First-principles data

| compound | space group | system | measured | functional | remark | result |
|---|---|---|---|---|---|---|
| Cs<sub>2</sub>PbB<sub>6</sub>O<sub>12</sub> | No. 148 | (0001)-oriented surface | - | r2SCAN+rVV10 | - | VBM depth below vacuum 5.74 eV |
| AcB<sub>2</sub>P<sub>2</sub>O<sub>2</sub>N<sub>5</sub> | No. 31 | - | - | r2SCAN | - | E<sub>f</sub> -1.59 eV atom⁻¹ |
| Li<sub>2</sub>PdH<sub>6</sub> | No. 225 | native H interstitial (H<sub>i</sub>) | - | r2SCAN+rVV10, against HSE06's band edges | - | donor level of interstitial hydrogen below the conduction-band minimum 0.41 eV; E<sub>A</sub> − E<sub>V</sub> 2.55 eV; min(E<sub>T</sub> − E<sub>V</sub>, E<sub>C</sub> − E<sub>T</sub>) for the deepest defect level 0.41 eV |
| Si: silicon with 3 O and 1 Si added, structure 52ef87 | - | - | - | Our DFT code (PBEsol) | - | energy relative to the initial configuration -0.64 eV |
| CaSm<sub>2</sub>CF<sub>4</sub> | No. 166 | - | - | r2SCAN | - | ρ<sub>calc</sub> 5.92 g/cm^3; decomposition energy (negative if stable) 4 meV per atom |
| CuInSe<sub>2</sub> grown at 850 °C (anion share 0.85, Cu share 1) with Zn at a doping level of 10^19 cm⁻³ | - | - | - | Our DFT code (r2SCAN) | - | acceptor ionisation energy 0.0386 eV; common logarithm of the solubility per cubic centimeter 21.35; chemical potential excess over saturation -0.576 eV |
| HF with O=C(O)CC(F)(F)F, 230 °C, 15000 Pa | - | - | - | B3LYP-D3(BJ) saddle energies with OrbMol vibrations in Eyring rates | the pressure is the additive's, beside 1,000 Pa of HF | fractional contribution of the additive to the nitride etch rate 0.96; log10 of the selectivity toward nitride 4.49 |
| CsLiWO4 | F-43m | - | - | r2SCAN | - | magnetization M 0.00 μB/atom |
| Si–O–Si(O)(O) dimer capped with hydrogen on the left and fluorine on the right | - | - | - | VASP (PBE, half hole) | - | O 1s chemical shift -0.26 eV; right-atom Si 2p BE shift 4.27 eV |
| AcNi<sub>2</sub> | No. 191 | - | - | PBE | - | V/N 20.9 Å3/atom |
| (103) NdNi₂Ge₂ surface | No. 139 | - | - | PET-MAD, on a structure that it relaxed and DFT didn't | - | hydrogen adatom adsorption energy E<sub>ad</sub> predicted by an ML potential on its own relaxed structure -0.08 eV; carbon adatom adsorption energy E<sub>ad</sub> predicted by an ML potential on its own relaxed structure 2.48 eV; CH<sub>3</sub> adsorption energy from relaxation with a machine-learned potential 0.48 eV |
| L12 ZrPt<sub>3</sub> | No. 221 | - | - | PBEsol | - | magnetization M 0.00 μB/atom |
| LaPd<sub>2</sub>Ga<sub>3</sub> | No. 191 | (10-10)-oriented surface | - | learned potential, on a structure that it relaxed and DFT didn't | - | carbon adatom adsorption energy E<sub>ad</sub> predicted by an ML potential on its own relaxed structure 2.69 eV; CH<sub>3</sub> adsorption energy from relaxation with a machine-learned potential 0.43 eV; ΔE<sub>ads</sub>(C) − ΔE<sub>ads</sub>(CH<sub>3</sub>) (MLIP energies, MLIP-relaxed geometry) 2.26 eV |
| ZIF-type Zn MOF with linker position 2 occupied by F and both 4 and 5 by H | - | - | - | Our DFT code (PBE-D4) | - | refractive index n 1.292; mass density (ρ) 0.963 g/cm^3 |
| GaAs doped to 10^18.3 cm⁻³ with beryllium, grown at 575 °C in 10^−0.5 bar of hydrogen with the anion chemical potential a fraction 0.5 of the way from the anion-poor to the anion-rich limit, and subsequently annealed at 575 °C | - | - | - | HSE (33% exact exchange) with PBEsol spin-orbit shift | - | acceptor ionisation energy 0.0205 eV |
| ordered Na<sub>0.5</sub>Li<sub>0.5</sub>H | No. 166 | - | - | PBE | - | V/N 11.1 Å3/atom |
| As-doped (10^17.5 cm⁻³) CdTe alloyed with 25% MgTe and grown at 500 °C with an anion share of 0.5 | - | - | - | VASP (PBEsol) | - | log10(compensating charge concentration [cm^-3]) 12.17; chemical potential excess over saturation -0.0458 eV |
| PbCrO<sub>4</sub> | No. 88 | - | PbCrO4 (P21/c): cohesive energy = 2519.2 kJ/mol (standard enthalpy of atomisation at 298 K); PbCrO4 (crocoite, P21/c): density = 6.12 g/cm³ (artificial) | r2SCAN+rVV10 | - | ρ<sub>calc</sub> 6.52 g/cm^3; decomposition energy (negative if stable) -94 meV per atom; energy of cohesion 4.83 eV atom⁻¹ |
| Li3AgTe2 | Pn-3m | - | - | r2SCAN | - | ρ<sub>calc</sub> 4.49 g/cm^3; decomposition energy (negative if stable) 9 meV per atom; energy of cohesion 2.94 eV atom⁻¹ |
| Y2Ru2Al | Immm | (013) surface | - | r2SCAN | - | work function 3.62 eV |
| Ag(100)/MgO/NiO stack strained by +2% | - | - | - | Our DFT code (PBE) | - | work function Φ 4.41 eV; ordering energy 136 meV; thickness-integrated film stress 5.64 N/m; interfacial work of separation 0.418 J/m² |
| Ga<sub>31</sub>In<sub>5</sub>N<sub>36</sub>:Ca | - | - | - | HSE06 with charge correction, and PBE+U band edges corrected to HSE06 | - | defect energy level relative to the valence band maximum 0.6967 eV; photoluminescence energy 1.55 eV |
| AcGaO<sub>3</sub> | No. 167 | - | - | r2SCAN | - | E<sub>f</sub> -2.96 eV atom⁻¹ |
| LiY<sub>2</sub>Rh<sub>3</sub> | No. 166 | (11-20)-oriented surface | - | r2SCAN | - | surface energy per unit area 1.47 J/m² |
| NdMg3 | Fm-3m | interstitial H | - | r2SCAN | 4f moments left out | binding energy of a single interstitial H atom 0.20 eV; relaxation volume of one H interstitial -0.6 Å3; total magnetic moment of the cell with one extra H atom relative to the pristine cell 0.00 μ_B |
| LuAsSe | No. 129 | - | - | r2SCAN+rVV10 | - | calculated band gap 0.00 eV |
| Tl<sub>2</sub>ZnSe<sub>4</sub> | No. 1 | - | - | vdW-DF-cx | - | ρ<sub>calc</sub> 7.29 g/cm^3; decomposition energy (negative if stable) 96 meV per atom |
| Cu2O, doped with 10^18.5 cm⁻³ Li, grown at 600 °C with anion share 1 | - | - | - | Our DFT code (r2SCAN) | - | log10(compensating charge concentration [cm^-3]) 13.69 |
| TaC/HfO<sub>2</sub> (1.8 nm)/SiO<sub>2</sub> (0.5 nm) with 3 N in the oxygen plane and 4 Hf in the contact plane | - | - | - | Our DFT code (LDA) | - | V<sub>GS</sub>(th) -0.308 V; base-10 logarithm of the gate leakage current density -0.260 A/cm²; effective work function 3.89 eV; interfacial work of separation 8.72 J/m² |
| CsInMo<sub>2</sub>O<sub>8</sub> | No. 164 | - | - | NEVPT2 | - | Cr³⁺ ⁴T2 band energy 1.87 eV; energy of the ⁴T1(F) ligand-field band of trivalent chromium 2.86 eV |
| Cu<sub>2</sub>ScInO<sub>4</sub> | No. 10 | - | - | r2SCAN | - | E<sub>f</sub> -1.94 eV atom⁻¹ |
| CuH | No. 186 | - | density = 6.38 g/cm³ (298 K) | r2SCAN | - | ρ<sub>calc</sub> 6.81 g/cm^3; decomposition energy (negative if stable) 116 meV per atom; energy of cohesion 3.00 eV atom⁻¹ |